V_Rb^× (12-fold site) in Rb3CrH6 (space group Fm-3m) (40-site supercell) was studied in LDA, where its theoretical largest energy gap near the Fermi level equals 1.649 eV and its theoretical occupied-unoccupied gap equals 0.000 eV.

As_O (site 1 of 5) in BaMgTe2O7 (space group Ama2) (1/28 substitution) was studied in evGW0@r2SCAN, where its theoretical largest energy gap near the Fermi level equals 2.246 eV and its theoretical occupied-unoccupied gap equals 2.246 eV.

Within HISS, La_i^× in Fr2LaAgBr6 (space group Fm-3m) (40-site supercell) is found to have a theoretical largest energy gap near the Fermi level of 3.045 eV, a theoretical occupied-unoccupied gap of 0.837 eV, a net μ_spin per cell of 3 μB and a largest single-site spin moment (m_max) of 0.897 μB.

Within HSE06@PBE, cubic RuSe2 is found to have a theoretical largest energy gap near the Fermi level of 1.166 eV and a theoretical occupied-unoccupied gap of 1.166 eV. As measured, RuSe2 (Pa-3) has an optical gap of 1.0 eV (300 K, direct).

Ga_Mg in MgCN2 (space group R-3m) (Ga doping level: 25%) was studied in HLE17, where its theoretical largest energy gap near the Fermi level equals 1.649 eV and its theoretical occupied-unoccupied gap equals 0.000 eV.

F_O (next to 1 Ni and 3 Sc) in CaSc4NiO8 (space group R3m) (1/16 substitution) was studied in RS-DDH, where its theoretical largest energy gap near the Fermi level equals 2.857 eV, its theoretical occupied-unoccupied gap equals 2.857 eV, its net μ_spin per cell equals 3 μB and its largest single-site spin moment (m_max) equals 1.730 μB.

Cs_i^× in Cs2AuBi (space group Cmcm) (32-site supercell) was studied in HSE06, where its theoretical largest energy gap near the Fermi level equals 1.013 eV and its theoretical occupied-unoccupied gap equals 0.000 eV.

Within PBEsol0, B3 BeTe is found to have a theoretical largest energy gap near the Fermi level of 3.370 eV and a theoretical occupied-unoccupied gap of 3.370 eV. When BeTe (F-43m) is measured, the band gap is 2.8 eV.

Within WC, WSnO4 (space group P213) is found to have a theoretical largest energy gap near the Fermi level of 3.572 eV and a theoretical occupied-unoccupied gap of 3.572 eV. When it is measured, the optical gap is 2.91 eV (β, powder, microcubes).

NaRhSe2 (space group R3m) was studied in mBJ, where its theoretical largest energy gap near the Fermi level equals 1.363 eV and its theoretical occupied-unoccupied gap equals 1.363 eV.

O_i^× in RbNaSe (space group P4/nmm) (24-site supercell) was studied in PBEsol, where its theoretical largest energy gap near the Fermi level equals 1.949 eV and its theoretical occupied-unoccupied gap equals 1.949 eV.

Within TASK, In2GaN3 (space group P31m) is found to have a theoretical largest energy gap near the Fermi level of 1.022 eV and a theoretical occupied-unoccupied gap of 1.022 eV.